{"compound": "Ca2Zn", "space_group": "I4/mcm, no. 140", "method": "DFT-HSE06", "calculated energy gap [eV]": 0.00}
{"compound": "ZnAl2HfN4", "space_group": "I-42m, no. 121", "method": "DD-RSH-CAM", "calculated energy gap [eV]": 4.35}
{"compound": "Ge4SeTe3", "space_group": "Cmmm, no. 65", "method": "DFT-HSE06", "calculated energy gap [eV]": 0.24}
{"compound": "Na2CaCl4", "space_group": "C2/m", "method": "DD-RSH-CAM", "calculated energy gap [eV]": 8.83}
{"compound": "Mg4NbPN6", "space_group": "Cm", "method": "DFT-r2SCAN", "calculated energy gap [eV]": 2.75}
{"compound": "Ba3SrGa4Si4", "space_group": "P-6m2, no. 187", "system": "-0.75% uniaxial strain along [0001]", "method": "HISS", "calculated energy gap [eV]": 0.00}
{"compound": "LaCr2Ge2C", "space_group": "P4/mmm, no. 123", "method": "DFT-HSE06", "calculated energy gap [eV]": 0.00}
{"compound": "InAsSnS", "space_group": "R3m, no. 160", "system": "on the lattice of InSbSnS", "method": "OFR2", "calculated energy gap [eV]": 0.00}
{"compound": "Hf4AsC2S", "space_group": "P-6m2, no. 187", "system": "on the lattice of Hf4AuC2S", "method": "DFT-HSE06", "calculated energy gap [eV]": 0.00}
{"compound": "Sr2SSe", "space_group": "R-3m, no. 166", "method": "HISS+SOC", "calculated energy gap [eV]": 3.37}
{"compound": "LiMnO2 (lithium manganese(III) oxide)", "space_group": "P2/c, no. 13", "method": "r2SCANh", "calculated energy gap [eV]": 2.75}
{"compound": "brownmillerite-type Sr2In2O5", "method": "HISS", "calculated energy gap [eV]": 3.02}
{"compound": "Mo4VRu", "space_group": "P4/mmm, no. 123", "system": "on the lattice of Nb4VRu", "method": "DFT-r2SCAN", "calculated energy gap [eV]": 0.00}
{"compound": "Ta3W", "space_group": "Fm-3m", "system": "on the lattice of V3W", "method": "SOGGA", "calculated energy gap [eV]": 0.00}
{"compound": "K3RbGe2As4", "space_group": "Cm, no. 8", "method": "DFT (LDA)", "calculated energy gap [eV]": 0.68}
{"compound": "Heusler MnCo2Sn", "method": "PBEsol+DMFT", "calculated energy gap [eV]": 0.00}